Simulation summary

Calculations on CsCl-structured OsAl(110) dosed with 7.9 O atoms per nm² at random positions and annealed (sample-averaged (N = 2), 102 Å² surface area per cell) with DFT-r2SCAN (remark: the bare face reconstructs in this cell) yield a mean Al–O bond distance across the interface between added atoms and substrate of 1.79 angstrom and a mean Os–O bond distance across the interface between added atoms and substrate of 2.16 angstrom.
Calculations on P21/m AuAl(010) with 15.0 O atoms per nm², deposited at random and annealed (mean of 2 samples, 160 Å² surface cell, cell with β = 92°) with DFT-r2SCAN yield a mean Al–O bond distance across the interface between added atoms and substrate of 1.78 angstrom and a mean Au–O bond distance across the interface between added atoms and substrate of 2.24 angstrom.